Formula, Space group, System, Method, Remark, Result
TiAl3, I4/mmm, "Zr migration by the vacancy mechanism, on Al's site, paired with a vacancy of Al, rich limits set by the pure elements or spontaneous vacancies, ignoring other compounds", PBEsol on r²SCAN geometries, the same calculation in r2SCAN missed its lab check; an upper bound; diffusion in real samples may be far faster, diffusion activation energy at the equilibrium vacancy concentration under Ti-rich conditions 3.02 eV; diffusion activation energy at the equilibrium vacancy concentration under Al-rich conditions 3.56 eV
nickel monosilicide (NiSi), #62, "Pd diffusing by the vacancy mechanism, replacing silicon, paired with a vacancy on the Si sublattice, b shortest and c longest axis, rich limits from elemental solids or vacancy formation energy falling to zero, secondary compounds ignored", PBEsol on r²SCAN geometries, the same calculation in r2SCAN missed its lab check; may not be converged with the cell's size; an upper bound; diffusion in real samples may be far faster, diffusion activation energy at the equilibrium vacancy concentration under Ni-rich conditions 2.17 eV; diffusion activation energy at the equilibrium vacancy concentration under Si-rich conditions 3.35 eV
MoN, Pnma, "Ni migration by the vacancy mechanism, on Mo's site, paired with a vacancy of Mo, axes b < c < a, rich limits set by the pure elements or spontaneous vacancies, ignoring other compounds", PBEsol on r²SCAN geometries, "the same calculation in r2SCAN missed its lab check; the perfect host can distort, which makes this less sure; diffusion in real samples may be far faster", diffusion activation energy at the equilibrium vacancy concentration under Mo-rich conditions 3.26 eV; diffusion activation energy at the equilibrium vacancy concentration under N-rich conditions 2.19 eV
Re, P63/mmc, "Cu migration by the vacancy mechanism, on Re's site, paired with a vacancy of Re", PBEsol on r²SCAN geometries, the same calculation in r2SCAN missed its lab check on differences between solutes, "activation energy for diffusion including vacancy formation, thermal equilibrium vacancies 5.16 eV; activation energy of diffusion at a fixed vacancy concentration 1.67 eV"
zirconium nitride (ZrN), #225, "Co diffusing by the vacancy mechanism, substitutional on the Zr site, paired with a Zr vacancy, chemical potentials limited by the elemental phases or spontaneous vacancy formation, competing compounds neglected", DFT (r2SCAN), this method missed its lab check; diffusion in real samples may be far faster, diffusion activation energy at the equilibrium vacancy concentration under Zr-rich conditions 5.25 eV; diffusion activation energy at the equilibrium vacancy concentration under N-rich conditions 3.03 eV
MoC, P-6m2, "Al migration by the vacancy mechanism, on C's site, paired with a vacancy of C, rich limits set by the pure elements or spontaneous vacancies, ignoring other compounds", DFT (r2SCAN), this method missed its lab check; an upper bound; diffusion in real samples may be far faster, diffusion activation energy at the equilibrium vacancy concentration under Mo-rich conditions 3.75 eV; diffusion activation energy at the equilibrium vacancy concentration under C-rich conditions 4.18 eV
nickel monoaluminide (NiAl), #221, "Ga diffusing by the vacancy mechanism, substitutional on the Al site, paired with an Al vacancy, chemical potentials limited by the elemental phases or spontaneous vacancy formation, competing compounds neglected", DFT (r2SCAN), this method missed its lab check; an upper bound; diffusion in real samples may be far faster, diffusion activation energy at the equilibrium vacancy concentration under Ni-rich conditions 2.94 eV; diffusion activation energy at the equilibrium vacancy concentration under Al-rich conditions 3.99 eV
hafnium carbide (HfC), #225, "Cu diffusing by the vacancy mechanism, substitutional on the C site, paired with a C vacancy, chemical potentials limited by the elemental phases or spontaneous vacancy formation, competing compounds neglected", PBEsol on r²SCAN geometries, the same calculation in r2SCAN missed its lab check; diffusion in real samples may be far faster, diffusion activation energy at the equilibrium vacancy concentration under Hf-rich conditions 3.19 eV; diffusion activation energy at the equilibrium vacancy concentration under C-rich conditions 4.41 eV
titanium nitride (TiN), #225, "Ru diffusing by the vacancy mechanism, substitutional on the Ti site, paired with a Ti vacancy, chemical potentials limited by the elemental phases or spontaneous vacancy formation, competing compounds neglected", optB86b-vdW on r²SCAN geometries, the same calculation in r2SCAN missed its lab check; diffusion in real samples may be far faster, diffusion activation energy at the equilibrium vacancy concentration under Ti-rich conditions 5.86 eV; diffusion activation energy at the equilibrium vacancy concentration under N-rich conditions 3.35 eV
Ir, Fm-3m, "W migration by the vacancy mechanism, on Ir's site, paired with a vacancy of Ir", RPBE on r²SCAN geometries, the same calculation in r2SCAN missed its lab check on differences between solutes, "activation energy for diffusion including vacancy formation, thermal equilibrium vacancies 4.45 eV; activation energy of diffusion at a fixed vacancy concentration 2.97 eV"
Ta, Im-3m, "Si migration by the vacancy mechanism, on Ta's site, paired with a vacancy of Ta", DFT (r2SCAN), this method missed its lab check on differences between solutes, "activation energy for diffusion including vacancy formation, thermal equilibrium vacancies 3.52 eV; activation energy of diffusion at a fixed vacancy concentration 0.36 eV"
copper (Cu), #225, "Li diffusing by the vacancy mechanism, replacing copper, with a copper-site vacancy as its partner", PBEsol on r²SCAN geometries, the same calculation in r2SCAN missed its lab check on differences between solutes, "activation energy for diffusion including vacancy formation, thermal equilibrium vacancies 2.00 eV; activation energy of diffusion at a fixed vacancy concentration 0.75 eV"
titanium disilicide (TiSi2), #70, "Ag diffusing by the vacancy mechanism, Si sublattice, paired with V_Si, lattice parameters a < b < c, rich limits at the elemental references or the onset of spontaneous vacancy formation, other compounds not considered", optB86b-vdW on r²SCAN geometries, the same calculation in r2SCAN missed its lab check; diffusion in real samples may be far faster, diffusion activation energy at the equilibrium vacancy concentration under Ti-rich conditions 2.12 eV; diffusion activation energy at the equilibrium vacancy concentration under Si-rich conditions 2.95 eV
zirconium carbide (ZrC), #225, "Ru diffusing by the vacancy mechanism, substitutional on the C site, paired with a C vacancy, chemical potentials limited by the elemental phases or spontaneous vacancy formation, competing compounds neglected", PBEsol on r²SCAN geometries, the same calculation in r2SCAN missed its lab check; diffusion in real samples may be far faster, diffusion activation energy at the equilibrium vacancy concentration under Zr-rich conditions 1.61 eV; diffusion activation energy at the equilibrium vacancy concentration under C-rich conditions 2.58 eV
molybdenum disilicide (MoSi2), #139, "Cu diffusing by the vacancy mechanism, substitutional on the Mo site, paired with a Mo vacancy, chemical potentials limited by the elemental phases or spontaneous vacancy formation, competing compounds neglected", PBEsol on r²SCAN geometries, the same calculation in r2SCAN missed its lab check; may not be converged with the cell's size; an upper bound; diffusion in real samples may be far faster, diffusion activation energy at the equilibrium vacancy concentration under Mo-rich conditions 9.83 eV; diffusion activation energy at the equilibrium vacancy concentration under Si-rich conditions 8.02 eV
vanadium nitride (VN), #187, "Al diffusing by the vacancy mechanism, substitutional on the V site, paired with a V vacancy, chemical potentials limited by the elemental phases or spontaneous vacancy formation, competing compounds neglected", PBEsol on r²SCAN geometries, the same calculation in r2SCAN missed its lab check; a structure wasn't relaxed in its final electronic state; diffusion in real samples may be far faster, diffusion activation energy at the equilibrium vacancy concentration under V-rich conditions 7.01 eV; diffusion activation energy at the equilibrium vacancy concentration under N-rich conditions 4.25 eV